Simulation summary

Within r2SCAN+rVV10, Ca2Pr6O7Br8 (Pmm2, no. 25) (non-spin-polarized) is found to have a volume of 21 Å³ per atom.
Within r2SCAN meta-GGA, a (001) slab of BeAl2SiO6 (Pmna, no. 53) is found to have a surface energy of 1.6 J/m².